First-principles data

With r²SCAN, we obtain for Cs₂HfTe₃O₁₂ in #166 a volume per atom of 15.3 A^3/atom.
Calculations on NiSbTe in #14 with r²SCAN yield a Vzz(Ni) of 1.93 ×10²¹ V/m², an EFG asymmetry parameter η at the Ni site of 0.09, a Ni quadrupolar coupling constant CQ (absolute value) of 7.55 MHz, a highest Ni NQR frequency of 3.78 MHz, a Vzz(Sb) of 25.0 ×10²¹ V/m² and an EFG asymmetry parameter η at the Sb site of 0.21.
Calculations on rock-salt InSe in Fm-3m with r²SCAN yield an In 5s PDOS at EF (states/eV/In atom) of 0.43, an In 5p PDOS at EF (states/eV/In atom) of 0.14 and a Se 4p PDOS at EF (states/eV/Se atom) of 0.41.
With r²SCAN, we obtain for Mg₁₂In₃Sn in #123 a n(Sn 5p) per atom summed over filled states of 4.2 and a barycentre of the filled part of the Sn 5p band referenced to the Fermi energy of -2.75 eV.
Calculations on SnNbF₇ in #11 with r²SCAN+rVV10 yield a crystal density of 4.81 g/cm^3.
With r²SCAN, we obtain for NaScCr2O8·2H2O in C2/c a n(H 1s) per atom summed over filled states of 0.3 and a H 1s-band center vs. VBM (occupied states) of -6.89 eV.
Calculations on NiTi₃S₆ in #163 with r²SCAN (remark: metallic, and in good metals electrons carry most of the heat) yield a K/μ of 1.33, a longitudinal sound velocity of 6.01 km s⁻¹, a shear wave velocity of 3.68 km s⁻¹, a Debye velocity of 4.06 km s⁻¹, a θ_Debye of 469 K and a κ_min of 1.1 W m⁻¹ K⁻¹.
With r²SCAN, we obtain for Hf₄FeCu in #123 a n(Hf 5d) per atom summed over filled states of 3.1, a barycentre of the filled part of the Hf 5d band referenced to the Fermi energy of -1.69 eV, a n(Fe 3d) per atom summed over filled states of 6.9, a barycentre of the filled part of the Fe 3d band referenced to the Fermi energy of -1.47 eV, a n(Cu 3d) per atom summed over filled states of 9.7 and a barycentre of the filled part of the Cu 3d band referenced to the Fermi energy of -3.44 eV.
Calculations on Zn3CoO4 in Pmn21 with r²SCAN+U shifted to the HSE06 gap yield a static refractive index n(0) of 1.97, a high-frequency dielectric constant of 3.89, an optical constant n at 589 nm of 2.10, a long-wavelength birefringence of 0.011, a birefringence value (Δn) at λ = 589 nm of 0.014 and a threshold energy for direct absorption of 1 per micrometer of 2.38 eV.
With r²SCAN, we obtain for BaPt₂Al₅ in #71 a Ba 5d PDOS at EF (states/eV/Ba atom) of 0.29, a Pt 5d PDOS at EF (states/eV/Pt atom) of 0.15 and an Al 3p PDOS at EF (states/eV/Al atom) of 0.24.
Calculations on Ba₂Cu₂SbP in #187 with r²SCAN+rVV10 yield a calculated VBM–CBM gap of 0.00 eV.
With r²SCAN+rVV10, we obtain for NdPdScTe₃ in #11 a reflectance at 450 nm of 41 %, a reflectance at 550 nm of 43 %, a reflectance at 633 nm of 44 % and a reflectance at 650 nm of 44 %.